First-principles data

r2SCAN-D4//ωB97X-D3(BJ) predicts that the gas-phase dissociative ionization e⁻ + HMe-amd → Me-amd⁺ (rearranged) + H + 2 e⁻ (parent molecule: N,N'-dimethylacetamidine) has a thermodynamic energy threshold E_thr at 0 K of 12.06 eV.
PBE0-D3(BJ)//ωB97X-D3(BJ) predicts that the gas-phase dissociative ionization e⁻ + SnCl3(NHMe) → SnCl3 + NHMe⁺ (rearranged) + 2 e⁻ (remark: not checked against measurements) has a thermodynamic energy threshold E_thr at 0 K of 8.67 eV.
ωB97M-V//ωB97X-D3(BJ) gives the gas-phase dissociative ionization e⁻ + MoCp → Mo + Cp⁺ + 2 e⁻ (remark: not checked against measurements) a thermodynamic energy threshold E_thr at 0 K of 10.69 eV.
PBE0-D3(BJ)//ωB97X-D3(BJ) gives the gas-phase dissociative ionization e⁻ + SeH(SiH3) → SeH + SiH3⁺ + 2 e⁻ (remark: not checked against measurements) a thermodynamic energy threshold E_thr at 0 K of 11.40 eV.
ωB97M-V//ωB97X-D3(BJ) gives the gas-phase dissociative electron attachment e⁻ + SnHEt3 → SnHEt2⁻ + C2H5 (remark: not checked against measurements) a thermodynamic energy threshold E_thr at 0 K of 1.09 eV.
r2SCAN-D4//ωB97X-D3(BJ) predicts that the gas-phase dissociative ionization e⁻ + Rh(OMe)3 → Rh(OMe)2 + OCH3⁺ (rearranged) + 2 e⁻ (remark: not checked against measurements) has a thermodynamic energy threshold E_thr at 0 K of 9.81 eV.
B2GP-PLYP-D3(BJ)//ωB97X-D3(BJ) gives the CF3CF2CF2CF2CF2 + F⁺ + 2e⁻ channel in the electron ionization of gas-phase C5F12 (parent molecule: perfluoropentane) (remark: this method's mean absolute error is over its lab check's limit) a thermodynamic energy threshold E_thr at 0 K of 22.54 eV.
ωB97M-V//ωB97X-D3(BJ) predicts that the AsF⁻ + Br dissociation channel of electron attachment to an isolated AsFBr molecule (remark: not checked against measurements) has a thermodynamic energy threshold E_thr at 0 K of 1.64 eV.
CCSD(T)//ωB97X-D3(BJ) predicts that the NbFCl⁻ + Cl dissociation channel of electron attachment to an isolated NbFCl2 molecule (remark: not checked against measurements; a ground state's spin is unsure) has a thermodynamic energy threshold E_thr at 0 K of 3.13 eV.
PBE0-D3(BJ)//ωB97X-D3(BJ) gives the Mo(CO)3⁺ + PF3⁻ channel in the electron-impact ion-pair dissociation of gas-phase Mo(CO)3(PF3) (remark: not checked against measurements) a thermodynamic energy threshold E_thr at 0 K of 9.78 eV.
PBE0-D3(BJ)//ωB97X-D3(BJ) predicts that the gas-phase dissociative ionization e⁻ + InH2Et → InH2 + C2H5⁺ + 2 e⁻ (remark: not checked against measurements) has a thermodynamic energy threshold E_thr at 0 K of 10.54 eV.
ωB97M-V//ωB97X-D3(BJ) gives the TaF3Cl⁻ + F dissociation channel of electron attachment to an isolated TaF4Cl molecule (remark: not checked against measurements) a thermodynamic energy threshold E_thr at 0 K of 3.84 eV.
CCSD(T)//ωB97X-D3(BJ) predicts that ion-pair production in the gas phase (e + MnO2 → MnO⁺ + O⁻ + e) (remark: not checked against measurements; some of this molecule's thresholds have a large triples correction; spin-contaminated) has a thermodynamic energy threshold E_thr at 0 K of 11.71 eV.
PBE0-D3(BJ)//ωB97X-D3(BJ) gives the gas-phase dissociative electron attachment e⁻ + CF3C≡CH → CF3CC⁻ + H (parent molecule: 3,3,3-trifluoropropyne) (remark: not checked against measurements) a thermodynamic energy threshold E_thr at 0 K of 1.74 eV.
B2GP-PLYP-D3(BJ)//ωB97X-D3(BJ) predicts that the gas-phase dissociative ionization e⁻ + BH(NHMe)2 → BH(NHMe)⁺ + NHMe + 2 e⁻ (remark: not checked against measurements) has a thermodynamic energy threshold E_thr at 0 K of 11.77 eV.
CCSD(T)//ωB97X-D3(BJ) predicts that the gas-phase dissociative ionization e⁻ + MoO2EtCl → MoO2Cl⁺ + C2H5 + 2 e⁻ (remark: not checked against measurements; some of this molecule's thresholds have a large triples correction) has a thermodynamic energy threshold E_thr at 0 K of 12.17 eV.
PBE0-D3(BJ)//ωB97X-D3(BJ) predicts that the gas-phase dissociative electron attachment e⁻ + TiF(OH)3 → Ti(OH)3 + F⁻ (remark: not checked against measurements) has a thermodynamic energy threshold E_thr at 0 K of 2.46 eV.
ωB97M-V//ωB97X-D3(BJ) predicts that the TaCl2 + I⁺ + 2e⁻ channel in the electron ionization of gas-phase TaCl2I (remark: not checked against measurements; includes a large, rough spin-orbit shift; a ground state's spin is unsure) has a thermodynamic energy threshold E_thr at 0 K of 13.60 eV.
r2SCAN-D4//ωB97X-D3(BJ) gives the gas-phase dissociative ionization e⁻ + MoCl3(OiPr) → MoCl2(OiPr)⁺ + Cl + 2 e⁻ (remark: not checked against measurements) a thermodynamic energy threshold E_thr at 0 K of 11.19 eV.
ωB97M-V//ωB97X-D3(BJ) predicts that the gas-phase dissociative electron attachment e⁻ + Si(nBu)Cl3 → Si(nBu)Cl2⁻ + Cl (remark: not checked against measurements) has a thermodynamic energy threshold E_thr at 0 K of 2.56 eV.
B2GP-PLYP-D3(BJ)//ωB97X-D3(BJ) predicts that the gas-phase dissociative electron attachment e⁻ + ZrMe(OMe) → ZrMe + OCH3⁻ (remark: not checked against measurements; a ground state's spin is unsure; spin-contaminated) has a thermodynamic energy threshold E_thr at 0 K of 3.59 eV.
PBE0-D3(BJ)//ωB97X-D3(BJ) predicts that the gas-phase dissociative ionization e⁻ + HfCl2(OEt) → HfCl(OEt) + Cl⁺ + 2 e⁻ (remark: not checked against measurements; the spin-orbit correction may lower a closed shell slightly too much) has a thermodynamic energy threshold E_thr at 0 K of 18.25 eV.
B2GP-PLYP-D3(BJ)//ωB97X-D3(BJ) gives the Br⁺ + CN⁻ ion-pair channel of gas-phase BrCN under electron impact (parent molecule: cyanogen bromide) (remark: not checked against measurements) a thermodynamic energy threshold E_thr at 0 K of 11.56 eV.
CCSD(T)//ωB97X-D3(BJ) predicts that the IrO + O⁺ + 2e⁻ channel in the electron ionization of gas-phase IrO2 (remark: not checked against measurements; some of this molecule's thresholds have a large triples correction; includes a large, rough spin-orbit shift; a ground state's spin is unsure) has a thermodynamic energy threshold E_thr at 0 K of 19.23 eV.